DD-PBE0 on HSE06 geometries run on hexagonal GaN, point defect Ru_Ga, charge -1, spin 2, about Cs symmetry, nucleus: Ga with 4 N at 1.91 to 1.96 Å, 3.22 Å from the atom with the most spin, mean of 4 alike (remark: the ground state is unsure) finished: C_Q(⁶⁹Ga) = -10.8 MHz, Voronoi spin population of the atom = 0.017 electrons
PBEsol on HSE06 geometries run on MgO (Fm-3m), Ga on Mg's site next to Ga on Mg's site, charge +1, spin 1/2, about C2v symmetry, nucleus: Ga with 6 O at 2.07 to 2.27 Å, part of the defect and with the most spin (remark: this charge is never the stable one) finished: C_Q(⁶⁹Ga) = -0.13 MHz, Voronoi spin population of the atom = 0.291 electrons
r2SCAN on HSE06 geometries run on beta-Ga2O3 (C2/m), In on Ga's site next to Zn on Ga's site, charge 0, spin 1/2, on the Ga site with 4 O at a mean 1.84 Å and the Ga site with 6 O at a mean 2.00 Å, about Cs symmetry, nucleus: Ga with 6 O at 1.92 to 2.08 Å, 2.05 Å from the atom with the most spin, mean of 2 alike finished: C_Q(⁶⁹Ga) = 12.9 MHz, Voronoi spin population of the atom = -0.007 electrons